Relaxed structures from a DFT study of interstitial H near the interface of SiO2 on GaN(1-100)

They can include metastable forms and reference structures, such as a clean host or a free molecule. Learned potentials proposed many of the starting structures, and made any amorphous part.

A periodic cell (Ga80H5N80O70Si35, charge +1), relaxed in r2SCAN:
270
Lattice="12.7344 0 0 0 10.3688 0 -0.7418 0.9081 25.2844" pbc="T T T"
N 10.906 4.697 0.412
Ga 10.916 2.719 0.589
N 4.586 4.843 0.633
N 10.862 9.885 0.643
N 1.474 10.03 0.574
Ga 1.418 2.792 0.705
N 7.726 4.629 0.689
N 1.408 4.747 0.674
Ga 10.932 7.942 0.686
Ga 7.741 8.03 0.687
Ga 1.41 8.078 0.692
Ga 4.607 2.884 0.8
Ga 4.567 8.063 0.799
N 4.632 10.015 0.815
Ga 7.74 2.711 0.923
N 7.708 9.998 0.89
Ga 12.523 0.244 1.504
Ga 12.493 5.405 1.491
N 12.521 2.187 1.573
Ga 9.342 5.357 1.556
Ga 2.985 5.471 1.606
N 9.352 7.309 1.612
N 12.562 7.373 1.585
Ga 9.348 0.22 1.724
Ga 3.008 0.289 1.695
N 2.995 2.233 1.685
N 9.412 2.162 1.711
Ga 6.181 5.429 1.66
N 2.931 7.421 1.671
N 6.168 7.374 1.677
Ga 6.16 0.274 1.833
N 6.126 2.213 1.822
Ga 12.517 2.819 3.425
N 2.978 4.81 3.435
N 9.355 4.774 3.416
N 12.512 4.783 3.35
Ga 12.538 8.008 3.446
N 12.537 9.969 3.367
Ga 9.377 2.82 3.519
Ga 2.977 2.853 3.512
N 6.161 4.802 3.491
Ga 2.953 8.027 3.519
Ga 6.165 8.003 3.524
Ga 9.355 7.973 3.47
N 9.358 9.929 3.518
N 2.972 9.981 3.492
Ga 6.159 2.852 3.605
N 6.155 9.951 3.601
Ga 1.361 0.25 4.378
Ga 10.967 0.222 4.385
N 1.364 2.204 4.377
N 7.783 2.186 4.441
N 10.966 2.178 4.406
Ga 1.361 5.426 4.351
Ga 4.557 5.44 4.409
Ga 7.774 5.421 4.397
Ga 10.949 5.416 4.355
N 1.363 7.378 4.412
N 4.549 7.386 4.42
N 7.77 7.366 4.413
N 10.962 7.366 4.383
Ga 4.549 0.248 4.461
Ga 7.775 0.228 4.457
N 4.547 2.202 4.454
Ga 1.366 2.833 6.226
Ga 10.943 2.826 6.241
N 1.367 4.788 6.191
N 4.562 4.793 6.238
N 7.765 4.782 6.23
N 10.94 4.782 6.197
Ga 10.958 8.006 6.241
N 1.371 9.97 6.209
N 10.955 9.959 6.218
Ga 4.558 2.839 6.278
Ga 7.771 2.828 6.273
Ga 1.375 8.016 6.26
Ga 4.551 8.016 6.273
Ga 7.762 8.008 6.262
N 4.549 9.965 6.27
N 7.762 9.958 6.272
N 2.954 2.192 7.144
Ga 2.955 5.429 7.144
N 6.167 2.192 7.162
N 9.36 2.188 7.18
N 12.522 2.187 7.153
Ga 6.168 5.424 7.157
Ga 9.359 5.417 7.159
Ga 12.52 5.422 7.153
N -0.197 7.375 7.201
N 2.957 7.381 7.2
N 6.152 7.374 7.165
N 9.368 7.369 7.154
Ga -0.203 10.601 7.162
Ga 2.951 10.607 7.167
Ga 6.154 10.604 7.167
Ga 9.366 10.601 7.161
Ga -0.225 2.83 8.985
Ga 2.96 2.832 8.972
Ga 6.166 2.836 8.997
Ga 9.343 2.829 9.025
N -0.221 4.787 8.989
N 2.953 4.79 8.971
N 6.17 4.789 8.991
N 9.353 4.779 8.995
Ga 6.143 8.012 9.012
Ga 9.371 8.011 8.992
N -0.205 9.96 8.989
N 2.955 9.965 8.99
N 6.145 9.961 8.984
N 9.354 9.966 8.988
Ga -0.179 8.012 9.063
Ga 2.956 8.021 9.064
N 1.369 2.172 9.86
N 4.565 2.18 9.864
N 10.933 2.194 9.941
Ga 4.557 5.436 9.88
Ga 7.768 5.401 9.939
Ga 1.369 5.45 9.913
N 7.765 7.354 9.861
N 10.953 7.361 9.95
Ga 1.379 10.576 9.941
Ga 4.55 10.589 9.912
Ga 7.738 10.619 9.879
Ga 10.946 10.604 9.913
N 7.741 2.206 9.952
Ga 10.929 5.407 9.953
N 4.55 7.386 9.983
N 1.401 7.395 10.08
Ga 1.373 2.865 11.639
Ga 7.77 8.029 11.65
Ga 4.547 2.842 11.666
N 1.357 4.828 11.72
N 4.557 4.8 11.681
N 10.946 9.947 11.726
N 4.529 9.955 11.73
N 7.719 9.974 11.676
Ga 7.71 2.829 11.818
Ga 10.937 2.843 11.781
N 7.782 4.771 11.796
N 10.904 4.79 11.802
Ga 10.955 7.999 11.775
N 1.383 9.928 11.762
Ga 4.572 8.021 11.854
Ga 1.41 8.009 12.023
N 2.945 2.224 12.522
N -0.168 2.141 12.614
N 9.334 2.143 12.645
N 6.247 7.331 12.617
Ga 9.323 10.578 12.598
N 6.085 2.138 12.722
Ga 2.979 5.411 12.661
Ga 6.144 5.375 12.656
N 9.319 7.415 12.652
Ga -0.206 10.541 12.696
Ga 6.131 10.544 12.67
Ga 2.958 10.612 12.724
Ga -0.218 5.363 12.755
Ga 9.338 5.435 12.808
N -0.246 7.317 12.909
N 3.097 7.367 13.12
H 9.363 2.418 13.629
Si 0.029 2.755 14.246
Si 2.885 2.862 14.166
O 2.872 4.449 14.163
O 5.983 4.409 14.187
O 6.091 9.538 14.196
O 9.166 9.769 14.196
H 2.883 10.274 14.2
Si 5.747 2.837 14.327
O -0.202 4.336 14.259
Si 6.371 7.965 14.264
Si 9.218 8.173 14.261
O -0.23 9.611 14.273
Si 12.149 8.07 14.514
O 9.453 5.02 14.582
O 1.5 2.295 14.787
O 4.264 2.352 14.823
Si 3.627 7.482 14.903
O 7.829 7.596 14.898
O 10.606 7.742 14.947
O 5.207 7.086 14.963
O 11.644 1.915 15.057
O 6.659 2.146 15.432
O 3.667 8.919 15.707
O 0.174 7.38 15.755
O 2.856 6.447 15.873
Si 9.347 4.706 16.154
O 7.887 4.135 16.518
Si 11.358 2.291 16.597
O 10.369 3.535 16.603
Si 7.26 2.697 16.819
O 8.237 1.468 17.124
O 9.605 5.881 17.235
O 0.021 2.722 17.274
Si 3.879 9.178 17.307
O 10.772 1.031 17.424
Si 0.096 7.592 17.37
Si 2.777 6.424 17.502
O 0.408 9.168 17.577
O 2.787 10.315 17.699
O 1.231 6.589 17.954
O 3.602 7.731 18.005
O 5.271 9.65 18.02
O 6.298 2.939 18.08
Si 9.347 1.095 18.189
O 3.414 5.111 18.194
O 11.467 7.321 18.174
Si 1.419 10.001 18.501
Si 10.108 6.564 18.599
Si 0.413 2.51 18.822
O 9.011 10.063 18.847
O 0.766 0.964 19.097
O 1.645 3.445 19.131
O 8.924 7.535 19.116
O 9.388 2.286 19.294
O 4.162 2.822 19.418
Si 3.098 4.023 19.361
Si 5.748 2.57 19.54
Si 5.612 9.864 19.615
O 1.792 9.032 19.727
O 11.933 2.955 19.777
Si 8.518 8.907 19.835
O 6.04 1.027 19.884
O 10.437 5.642 19.922
O 6.909 8.975 20.055
Si 10.551 2.442 20.407
O 4.29 9.571 20.542
O 6.414 3.443 20.748
O 3.103 4.668 20.837
Si 2.908 8.768 20.837
O 3.285 7.227 20.925
O 10.802 0.961 20.982
O 8.154 5.408 21.135
O 5.461 5.832 21.236
O 9.374 9.088 21.228
Si 9.748 5.123 21.296
O 10.041 3.539 21.471
Si 6.698 4.823 21.535
Si 3.864 5.879 21.537
O 12.021 9.046 21.694
Si 10.639 9.944 21.767
O 2.045 9.107 22.187
O 10.346 5.784 22.697
Si 0.546 9.389 22.655
O 3.479 5.793 23.121
O 0.326 10.935 23.073
O 6.76 4.738 23.166
O 10.54 10.375 23.323
O 2.642 0.886 23.828
O 8.23 11.055 23.812
O 5.441 11.081 23.876
O 8.303 6.696 23.988
Si 9.897 6.442 24.109
O 5.629 6.856 24.132
H -0.699 8.184 24.116
O 0.295 8.481 24.086
Si 1.12 1.315 24.249
Si 9.762 1.028 24.283
Si 6.922 5.912 24.253
O 10.134 2.586 24.355
O 0.81 2.871 24.372
Si 4.039 6.628 24.372
O 10.593 7.881 24.379
Si 6.875 1.184 24.53
Si 4.045 1.308 24.491
O 4.072 2.903 24.535
O 3.422 8.095 24.525
H 7.045 8.76 24.461
O 6.963 2.759 24.639
H 0.712 5.947 24.98

A periodic cell (Ga80H5N80O70Si35, charge +1), relaxed in r2SCAN:
270
Lattice="12.7344 0 0 0 10.3688 0 -0.7418 0.9081 25.2844" pbc="T T T"
N 10.92 4.698 0.4
Ga 10.927 2.711 0.589
N 4.596 4.848 0.626
Ga 1.41 8.061 0.621
N 10.865 9.898 0.643
N 1.48 10.032 0.575
Ga 1.427 2.793 0.688
N 7.738 4.638 0.684
N 1.416 4.749 0.667
Ga 7.736 8.041 0.683
Ga 10.934 7.974 0.745
Ga 4.611 2.889 0.794
Ga 4.564 8.069 0.796
N 4.636 10.021 0.811
Ga 7.743 2.718 0.918
N 7.711 10.006 0.886
Ga 12.544 0.247 1.5
Ga 12.513 5.406 1.498
N 12.531 2.192 1.569
Ga 9.347 5.36 1.556
Ga 2.992 5.479 1.599
N 9.352 7.312 1.608
N 12.56 7.371 1.579
Ga 9.348 0.23 1.723
Ga 3.007 0.288 1.687
N 3 2.236 1.678
N 9.417 2.171 1.707
Ga 6.186 5.436 1.656
N 2.925 7.425 1.659
N 6.172 7.381 1.673
Ga 6.16 0.281 1.829
N 6.132 2.22 1.818
Ga 12.525 2.82 3.422
N 2.985 4.813 3.429
N 9.363 4.779 3.412
N 12.518 4.784 3.35
Ga 12.548 8.011 3.441
N 12.542 9.971 3.364
Ga 9.383 2.824 3.518
Ga 2.982 2.856 3.504
N 6.167 4.807 3.486
Ga 2.953 8.03 3.503
Ga 6.168 8.009 3.521
Ga 9.357 7.979 3.476
N 9.362 9.933 3.514
N 2.977 9.985 3.487
Ga 6.163 2.857 3.601
N 6.16 9.956 3.597
Ga 1.37 5.428 4.348
Ga 10.974 0.225 4.381
Ga 1.368 0.252 4.374
N 1.371 2.206 4.373
N 4.552 2.205 4.449
N 7.788 2.191 4.437
N 10.972 2.181 4.402
Ga 4.561 5.445 4.404
Ga 7.778 5.424 4.395
Ga 10.957 5.42 4.354
N 1.369 7.38 4.407
N 4.551 7.391 4.413
N 7.773 7.369 4.41
N 10.967 7.371 4.379
Ga 7.778 0.233 4.454
Ga 4.552 0.252 4.457
Ga 1.373 2.835 6.222
Ga 10.949 2.828 6.238
N 1.373 4.79 6.188
N 4.568 4.796 6.233
N 7.771 4.786 6.226
N 10.946 4.785 6.194
Ga 10.964 8.009 6.239
N 1.377 9.973 6.206
N 10.96 9.962 6.215
Ga 4.563 2.842 6.274
Ga 7.776 2.831 6.271
Ga 1.381 8.018 6.255
Ga 4.555 8.019 6.267
Ga 7.766 8.011 6.261
N 4.554 9.968 6.266
N 7.767 9.962 6.268
N -0.206 2.19 7.149
N 2.96 2.195 7.141
Ga -0.208 5.425 7.15
Ga 2.961 5.432 7.141
N 9.373 7.372 7.15
N 6.172 2.195 7.158
N 9.366 2.191 7.176
Ga 6.173 5.427 7.154
Ga 9.365 5.42 7.156
N -0.191 7.377 7.197
N 2.962 7.384 7.196
N 6.156 7.377 7.161
Ga -0.197 10.604 7.159
Ga 2.957 10.609 7.164
Ga 6.158 10.607 7.163
Ga 9.371 10.604 7.158
Ga -0.218 2.833 8.982
Ga 2.966 2.835 8.969
Ga 6.172 2.838 8.994
Ga 9.349 2.831 9.022
N -0.215 4.79 8.985
N 2.96 4.792 8.967
N 6.176 4.791 8.988
N 9.359 4.781 8.992
Ga 6.148 8.014 9.008
Ga 9.376 8.014 8.989
N -0.199 9.962 8.985
N 2.961 9.968 8.987
N 6.151 9.963 8.98
N 9.359 9.969 8.984
Ga -0.173 8.014 9.059
Ga 2.962 8.023 9.061
N 1.374 2.174 9.856
N 4.571 2.183 9.862
N 7.747 2.208 9.949
N 10.939 2.196 9.937
Ga 4.563 5.438 9.878
Ga 7.774 5.403 9.936
Ga 1.375 5.453 9.91
N 7.77 7.356 9.857
N 10.959 7.363 9.946
Ga 1.384 10.578 9.938
Ga 4.556 10.591 9.91
Ga 7.744 10.621 9.876
Ga 10.951 10.606 9.91
Ga 10.935 5.41 9.95
N 4.556 7.388 9.979
N 1.406 7.397 10.077
Ga 1.379 2.867 11.636
Ga 7.776 8.03 11.647
Ga 4.553 2.843 11.664
N 1.364 4.83 11.716
N 4.563 4.801 11.679
N 10.951 9.949 11.722
N 4.534 9.957 11.727
N 7.726 9.976 11.672
Ga 7.715 2.831 11.815
Ga 10.943 2.845 11.777
N 7.789 4.773 11.793
N 10.91 4.793 11.798
Ga 10.961 8.001 11.772
N 1.389 9.931 11.759
Ga 4.577 8.023 11.852
Ga 1.416 8.011 12.021
N 2.951 2.225 12.519
N -0.163 2.144 12.61
N 9.34 2.144 12.641
N 6.253 7.331 12.613
N 9.325 7.416 12.649
Ga 9.329 10.579 12.595
N 6.091 2.138 12.72
Ga 2.986 5.413 12.658
Ga 6.15 5.375 12.654
Ga -0.2 10.544 12.693
Ga 6.137 10.545 12.668
Ga 2.964 10.613 12.722
Ga -0.212 5.366 12.751
Ga 9.345 5.435 12.806
N -0.239 7.32 12.906
N 3.103 7.369 13.117
H 9.37 2.42 13.626
Si 0.034 2.758 14.243
Si 2.89 2.863 14.163
O 5.992 4.408 14.185
O 2.878 4.451 14.16
O 6.098 9.538 14.192
O 9.172 9.77 14.192
H 2.891 10.274 14.197
Si 5.753 2.836 14.327
O -0.194 4.34 14.255
Si 6.377 7.965 14.261
Si 9.224 8.174 14.258
O -0.227 9.615 14.269
Si 12.154 8.074 14.511
O 9.464 5.014 14.579
O 1.505 2.296 14.782
O 4.268 2.353 14.82
Si 3.634 7.484 14.903
O 7.835 7.595 14.894
O 10.611 7.742 14.944
O 5.213 7.084 14.958
O 11.647 1.922 15.054
O 6.66 2.141 15.433
O 3.68 8.92 15.708
O 0.18 7.387 15.753
O 2.859 6.448 15.869
Si 9.356 4.703 16.152
O 7.899 4.124 16.511
Si 11.372 2.296 16.598
O 10.386 3.543 16.613
Si 7.274 2.686 16.816
O 8.259 1.459 17.107
O 9.601 5.885 17.228
O 0.04 2.723 17.267
Si 3.885 9.176 17.311
O 10.79 1.033 17.424
Si 0.1 7.595 17.369
Si 2.78 6.423 17.499
O 0.411 9.169 17.582
O 2.791 10.313 17.696
O 1.233 6.589 17.95
O 3.607 7.727 18.002
O 5.272 9.646 18.034
O 6.327 2.923 18.09
Si 9.359 1.079 18.18
O 3.416 5.108 18.188
O 11.468 7.321 18.168
Si 1.425 10 18.506
Si 10.111 6.561 18.592
Si 0.423 2.512 18.818
O 9.021 10.041 18.824
O 0.778 0.968 19.095
O 1.647 3.454 19.143
O 8.927 7.521 19.128
O 9.389 2.256 19.3
O 4.168 2.814 19.391
Si 3.108 4.019 19.355
Si 5.752 2.561 19.541
Si 5.609 9.856 19.631
O 1.799 9.033 19.728
O 11.931 2.953 19.759
Si 8.526 8.902 19.833
O 6.035 1.021 19.901
O 10.45 5.627 19.907
O 6.917 8.975 20.06
Si 10.563 2.421 20.4
O 4.291 9.558 20.56
O 6.405 3.443 20.752
O 3.139 4.654 20.836
O 3.285 7.216 20.909
Si 2.899 8.761 20.854
O 10.837 0.948 20.982
O 8.166 5.394 21.12
O 5.479 5.844 21.241
O 9.386 9.093 21.221
Si 9.756 5.101 21.273
O 10.05 3.521 21.461
Si 6.706 4.824 21.53
Si 3.877 5.881 21.531
O 12.023 9.012 21.725
Si 10.665 9.93 21.766
O 2.035 9.077 22.198
O 10.356 5.761 22.685
Si 0.539 9.327 22.73
O 3.493 5.797 23.116
O 0.324 10.904 23.083
O 6.792 4.748 23.162
O 10.531 10.364 23.323
O 2.644 0.891 23.823
O 8.23 11.061 23.809
O 5.444 11.088 23.872
O 8.323 6.712 23.99
Si 9.897 6.385 24.097
O 5.644 6.861 24.124
H 11.598 8.078 24.146
O 0.28 8.461 24.124
Si 1.116 1.305 24.239
Si 6.934 5.922 24.25
Si 9.764 1.029 24.275
O 10.137 2.588 24.349
O 10.584 7.878 24.349
O 0.804 2.865 24.359
Si 4.051 6.635 24.365
Si 6.875 1.193 24.526
Si 4.044 1.313 24.485
O 4.08 2.908 24.53
O 3.445 8.104 24.518
H 7.058 8.763 24.459
O 6.967 2.768 24.635
H 0.715 5.972 24.979

A periodic cell (Ga80H5N80O70Si35, charge +1), relaxed in r2SCAN:
270
Lattice="12.7344 0 0 0 10.3688 0 -0.7418 0.9081 25.2844" pbc="T T T"
H 1.452 9.402 0.108
N 10.869 4.69 0.407
N 1.468 10.356 0.468
Ga 10.886 2.729 0.581
N 4.598 4.838 0.643
Ga 1.371 7.432 0.628
Ga 10.923 7.939 0.636
N 10.861 9.892 0.648
Ga 1.41 2.861 0.721
N 7.71 4.619 0.688
N 1.395 4.854 0.686
Ga 7.735 8.029 0.671
Ga 4.628 2.898 0.82
Ga 4.55 8.067 0.758
N 4.616 10.028 0.76
Ga 7.737 2.705 0.932
N 7.702 9.997 0.875
Ga 12.49 0.292 1.488
Ga 12.389 5.345 1.517
Ga 9.319 5.37 1.545
N 12.514 2.238 1.57
N 9.336 7.319 1.608
N 12.499 7.31 1.613
Ga 9.34 0.214 1.72
Ga 3.02 0.327 1.661
N 9.408 2.156 1.722
N 2.994 2.274 1.678
Ga 3.05 5.428 1.652
Ga 6.191 5.442 1.659
N 2.944 7.391 1.679
N 6.149 7.387 1.661
Ga 6.152 0.263 1.813
N 6.129 2.201 1.836
N 12.536 9.976 3.338
Ga 12.509 2.817 3.44
N 9.348 4.777 3.412
N 12.5 4.772 3.373
Ga 12.528 8.012 3.436
Ga 2.976 2.848 3.526
Ga 9.373 2.823 3.521
N 2.976 4.801 3.462
N 6.155 4.805 3.49
Ga 2.94 8.035 3.51
Ga 6.157 8.004 3.513
Ga 9.346 7.972 3.46
N 9.35 9.928 3.515
N 2.966 9.99 3.45
Ga 6.16 2.852 3.612
N 6.147 9.95 3.585
Ga 1.357 0.248 4.361
Ga 4.544 0.246 4.448
Ga 7.768 0.228 4.449
Ga 10.96 0.219 4.377
N 1.361 2.2 4.377
N 7.781 2.187 4.446
N 10.961 2.173 4.409
Ga 1.35 5.431 4.356
Ga 4.561 5.446 4.421
Ga 7.77 5.422 4.398
Ga 10.934 5.421 4.364
N 1.355 7.384 4.403
N 4.537 7.392 4.412
N 7.759 7.367 4.408
N 10.954 7.372 4.381
N 4.546 2.199 4.455
Ga 1.363 2.832 6.227
Ga 10.939 2.825 6.244
N 1.363 4.789 6.191
N 4.561 4.793 6.242
N 7.762 4.783 6.23
N 10.934 4.782 6.201
Ga 10.953 8.007 6.238
N 1.37 9.971 6.194
N 10.954 9.959 6.211
Ga 4.556 2.838 6.281
Ga 7.769 2.829 6.276
Ga 1.37 8.017 6.257
Ga 4.546 8.017 6.269
Ga 7.757 8.008 6.257
N 4.543 9.966 6.257
N 7.757 9.959 6.265
N 2.951 2.192 7.142
Ga 2.951 5.43 7.146
N 9.363 7.37 7.15
N 6.164 2.192 7.161
N 9.358 2.187 7.181
N 12.52 2.187 7.152
Ga 6.168 5.425 7.16
Ga 9.355 5.418 7.162
Ga 12.516 5.423 7.155
N -0.2 7.375 7.197
N 2.952 7.382 7.194
N 6.147 7.375 7.161
Ga -0.205 10.602 7.156
Ga 2.948 10.607 7.16
Ga 6.15 10.604 7.161
Ga 9.363 10.601 7.156
Ga -0.225 2.83 8.987
Ga 2.959 2.832 8.972
Ga 6.166 2.836 8.997
Ga 9.343 2.828 9.027
N -0.222 4.787 8.989
N 2.952 4.79 8.97
N 6.17 4.788 8.992
N 9.352 4.779 8.996
Ga 6.142 8.012 9.009
Ga 9.37 8.011 8.989
N -0.204 9.96 8.982
N 2.954 9.966 8.983
N 6.143 9.961 8.977
N 9.353 9.966 8.982
Ga -0.18 8.012 9.06
Ga 2.954 8.021 9.061
N 1.369 2.171 9.858
N 4.564 2.18 9.862
N 7.741 2.205 9.95
N 10.933 2.194 9.94
Ga 4.557 5.436 9.88
Ga 7.768 5.401 9.941
Ga 1.368 5.45 9.913
N 7.764 7.354 9.856
N 10.952 7.361 9.946
Ga 1.378 10.576 9.938
Ga 4.549 10.589 9.908
Ga 7.737 10.618 9.874
Ga 10.946 10.603 9.91
Ga 10.929 5.407 9.955
N 4.549 7.386 9.977
N 1.399 7.395 10.076
Ga 1.376 2.864 11.64
Ga 7.773 8.028 11.646
Ga 4.549 2.841 11.665
N 1.36 4.827 11.719
N 4.558 4.799 11.679
N 10.948 9.947 11.721
N 4.53 9.954 11.724
N 7.721 9.973 11.67
Ga 7.712 2.829 11.817
Ga 10.94 2.843 11.782
N 7.785 4.771 11.795
N 10.906 4.79 11.802
Ga 4.573 8.021 11.849
Ga 10.957 7.998 11.774
N 1.384 9.928 11.758
Ga 1.411 8.009 12.022
N 2.948 2.22 12.521
N -0.165 2.141 12.612
N 9.336 2.141 12.643
N 6.249 7.329 12.61
N 9.321 7.414 12.649
Ga 9.325 10.577 12.594
N 6.088 2.136 12.716
Ga 2.982 5.41 12.66
Ga 6.145 5.374 12.655
Ga -0.204 10.541 12.695
Ga 6.133 10.542 12.665
Ga 2.96 10.609 12.722
Ga -0.215 5.363 12.755
Ga 9.341 5.433 12.812
N -0.243 7.317 12.907
N 3.099 7.368 13.111
H 9.363 2.416 13.628
Si 0.034 2.754 14.247
Si 2.892 2.858 14.166
O 2.881 4.445 14.16
O 5.988 4.406 14.183
O 6.092 9.535 14.188
O 9.165 9.769 14.19
H 2.887 10.265 14.196
Si 5.755 2.833 14.324
O -0.194 4.336 14.258
Si 6.373 7.963 14.258
Si 9.22 8.173 14.259
O -0.228 9.611 14.27
Si 12.151 8.07 14.515
O 9.456 5.018 14.584
O 1.505 2.292 14.785
O 4.272 2.347 14.82
O 5.209 7.078 14.95
Si 3.632 7.484 14.896
O 7.83 7.593 14.892
O 10.607 7.742 14.943
O 11.647 1.916 15.053
O 6.679 2.144 15.42
O 3.684 8.915 15.706
O 0.175 7.38 15.755
O 2.851 6.447 15.851
Si 9.357 4.704 16.159
O 7.902 4.124 16.524
Si 11.36 2.283 16.597
O 10.39 3.542 16.604
Si 7.25 2.697 16.822
O 8.198 1.458 17.172
O 9.607 5.885 17.235
O 0.026 2.684 17.282
Si 3.907 9.157 17.312
O 10.748 1.024 17.399
Si 0.107 7.584 17.374
Si 2.787 6.409 17.481
O 0.426 9.157 17.584
O 2.816 10.293 17.707
O 1.245 6.576 17.942
O 6.247 2.97 18.046
O 3.632 7.699 17.991
O 5.309 9.618 18.011
O 3.42 5.081 18.148
Si 9.345 1.095 18.203
O 11.481 7.306 18.179
Si 1.447 9.975 18.514
Si 10.115 6.558 18.604
Si 0.426 2.482 18.83
O 9.048 10.063 18.873
O 0.797 0.941 19.111
O 1.652 3.431 19.122
O 8.939 7.535 19.125
O 9.41 2.295 19.294
Si 3.093 4.036 19.349
Si 5.748 2.582 19.523
O 4.161 2.841 19.468
Si 5.654 9.869 19.601
O 1.835 8.986 19.715
O 6.075 1.041 19.833
O 11.954 2.932 19.791
O 10.434 5.625 19.92
Si 8.564 8.906 19.864
O 6.951 8.996 20.08
Si 10.565 2.431 20.42
O 4.327 9.606 20.519
O 6.437 3.441 20.726
O 3.058 4.754 20.791
Si 2.934 8.842 20.869
O 10.799 0.95 20.99
O 3.313 7.31 21.073
O 8.154 5.402 21.153
O 5.452 5.822 21.213
O 9.452 9.057 21.242
Si 9.751 5.116 21.303
O 10.053 3.533 21.478
Si 6.692 4.818 21.524
Si 3.861 5.902 21.547
O -0.614 9.109 21.77
Si 10.706 9.933 21.796
O 2.103 9.337 22.168
O 10.344 5.783 22.699
Si 0.616 9.532 22.755
O 0.335 11.139 23.017
O 3.497 5.73 23.135
O 6.707 4.713 23.156
O 10.577 10.396 23.341
O 2.653 1.109 23.759
O 8.247 11.047 23.805
O 5.457 11.118 23.848
O 8.273 6.653 23.961
Si 1.144 1.619 24.098
Si 9.877 6.472 24.091
O 5.623 6.849 24.138
Si 6.9 5.883 24.241
O 0.552 8.782 24.2
Si 9.776 1.033 24.279
O 0.86 3.172 24.284
O 10.155 2.59 24.359
Si 4.037 6.603 24.366
O 10.51 7.902 24.382
H 7.037 8.755 24.446
Si 6.896 1.193 24.517
Si 4.074 1.375 24.458
O 3.406 8.061 24.513
O 7.029 2.763 24.644
O 4.181 2.963 24.554
H 0.698 5.917 24.958
